With rVV10, we obtain for C6H18N8O6S2 [P-1] (-2.4% biaxial strain in the (001) plane) an energy relative to the unstrained cell of 1.287 meV/atom and a mean in-plane stress, positive in tension of -0.986 GPa. With r2SCAN+D3(BJ), we obtain for carbon dioxide [Pa$\bar{3}$] (at 4 GPa) (remark: doubtful: two programs disagree under rVV10) a hole mass (harmonic mean over directions) of 3.268 m_e. With mBEEF, we obtain for dizirconium silicide [Pnma] ((001) in-plane biaxial strain of +1.2%) a density of states within about 0.4 eV of the Fermi level of 0.888 states/eV per atom. Calculations on intermetallic Li$_{7}$Cu [Cmmm] (+1.5% shear, axes [010] and [100]) with r2SCAN yield a theoretical band gap of 0.00 eV. With HSE06, we obtain for RuCoTi₂Ge₂ [Pmc2₁] a theoretical band gap of 0.00 eV. Calculations on CdZnNaKSbP [P3m1] with r2SCAN+D3(BJ) (remark: doubtful: it includes the strain energy of another functional's geometry) yield a formation energy of -0.45 eV/atom. With LAK, we obtain for V7Rh [I4/mmm] (-1% biaxial strain in the (001) plane) (remark: doubtful: the average over energy may be far from the value at the Fermi level itself, and can even change the other way) a density of states within about 0.2 eV of the Fermi level of 0.861 states/eV per atom. With HSE06, we obtain for TmTlTe2 [R-3m] (remark: not the ground state) a net magnetic moment of 0.50 μB/atom. Calculations on the calcium magnesium copper arsenide Ca$_{3}$Mg$_{2}$Cu$_{2}$As$_{4}$ [P$\bar{3}$m1] with HSE03 yield a theoretical smallest direct gap of 1.307 eV and a median energy of the optical transitions of 3.964 eV. With r2SCAN, we obtain for Ga$_{5}$C$_{3}$N [P6$_{3}$mc] (remark: doubtful: the result may have an error that comes from the set-up or the analysis) a mean distance from the Ga site to its first shell of neighbours of 2.011 Å. Calculations on the calcium iridium zinc germanide Ca$_{2}$Ir$_{4}$ZnGe$_{3}$ [P$\bar{4}$m2] with PBEsol (remark: without LO-TO splitting) yield a highest zone-center phonon frequency of 289 cm-1. With HSE03+SOC, we obtain for Ti3W5 [Im-3m] a theoretical band gap of 0.00 eV. With HSE06, we obtain for Rb3TaS4 [I-43m] (on the lattice of Rb3TaSe4) a theoretical smallest direct gap of 3.589 eV and a hole mass (harmonic mean over directions) of 1.831 m_e. With r2SCAN, we obtain for Cs3TaSe3Te [Cmc21] a theoretical band gap of 2.39 eV. Calculations on Yb$_{2}$O$_{2}$Te [P$\bar{3}$m1] (at 3 GPa) with PET-OMat-S (machine-learned potential) yield an elastic constant C44 of 74.20 GPa, a Poisson's ratio (Hill average) of 0.277, a longitudinal speed of sound in a polycrystal of 4.545 km/s, a transverse speed of sound in a polycrystal of 2.525 km/s and an elastic Debye temperature of 321.5 K. Calculations on intermetallic TiAgNiGa [F$\bar{4}$3m] with HSE06 (remark: doubtful: it includes the strain energy of another functional's geometry) yield a formation energy of -0.21 eV/atom. With HSE06, we obtain for brookite TiO2 [Pbca] a theoretical smallest direct gap of 3.788 eV and a median energy of the optical transitions of 7.116 eV. In the lab, TiO2 (Pbca) shows a band gap of 3.0 eV (brookite). With PBEsol, we obtain for the lanthanum manganese zinc silicide La$_{2}$Mn$_{3}$ZnSi$_{4}$ [P$\bar{4}$m2] (FM) a lattice constant a of 4.037 Å, a lattice constant c of 10.42 Å, a density of 6.064 g/cm³ and a mean distance to the nearest neighbour of 2.556 Å. With PBEsol, we obtain for NaCl-type gallium telluride an elastic constant C44 of 16.23 GPa, a Poisson's ratio (Hill average) of 0.320, a longitudinal speed of sound in a polycrystal of 3.600 km/s, a transverse speed of sound in a polycrystal of 1.851 km/s and an elastic Debye temperature of 212.7 K. Measurements on GaTe (monoclinic, C2/m) find a Debye temperature of 158 K. Calculations on intermetallic CrFe$_{2}$Ni$_{9}$ [P4/mmm] with MEAM (force field) yield an elastic constant C44 of 108.7 GPa, a Poisson's ratio (Hill average) of 0.300, a longitudinal speed of sound in a polycrystal of 5.905 km/s, a transverse speed of sound in a polycrystal of 3.155 km/s and an elastic Debye temperature of 469.1 K. With PET-OMat-S (machine-learned potential), we obtain for intermetallic Ru$_{4}$CoAu$_{4}$ [I4/mmm] ((100) in-plane biaxial strain of -2.4%) an energy relative to the unstrained cell of 13.65 meV/atom and a mean in-plane stress, positive in tension of -5.629 GPa. With r2SCAN, we obtain for the radium tin chloride RaSnCl$_{6}$ [R$\bar{3}$] an elastic Debye temperature of 186.3 K. With PET-MAD-S 1.6 (machine-learned potential), we obtain for Al$_{3}$In$_{3}$N$_{5}$Sb [P3m1] a volume of 15.4 Å³/atom. With PBEsol+DMFT, we obtain for the cobalt iron gallium silicide Co$_{8}$Fe$_{4}$GaSi$_{3}$ [Pm$\bar{3}$m] a theoretical band gap of 0.00 eV. Calculations on intermetallic Sc$_{2}$MnNi$_{3}$ [Cmmm] with MACE-MPA-0 (machine-learned potential) yield a volume of 14.5 Å³/atom. With MACE-MPA-0 (machine-learned potential), we obtain for PtCuAl [Imma] a bulk modulus of 170 GPa. With TM, we obtain for the barium osmium phosphide Ba$_{2}$OsP$_{2}$ [I4/mmm] (at 2 GPa) a volume of 28.4 Å³/atom. Calculations on the strontium lead telluride SrPb$_{5}$Te$_{6}$ [C2/m] with HSE06 yield a mean electron effective mass of 0.17 m_e. With MACE-MPA-0 (machine-learned potential), we obtain for LiInPb2O6 [P-31m] (remark: without LO-TO splitting) a highest zone-center phonon frequency of 550 cm-1. Calculations on the niobium platinum sulfide Nb$_{3}$PtS$_{8}$ [P$\bar{3}$m1] with r2SCAN+D3(BJ) yield a density of states within about 0.4 eV of the Fermi level of 0.425 states/eV per atom. Calculations on a sheet of BiSbTe3 (+4% uniaxial strain along a shortest lattice vector) with MS2 yield a theoretical smallest direct gap of 0.854 eV. With PET-MAD-S 1.6 (machine-learned potential), we obtain for YNaPo$_{2}$ [R$\bar{3}$m] a shear modulus (Hill average) of 18.90 GPa, a Young's modulus (Hill average) of 46.41 GPa, an elastic constant C11 of 66.55 GPa, an elastic constant C12 of 18.26 GPa, an elastic constant C13 of 13.98 GPa and an elastic constant C33 of 39.40 GPa.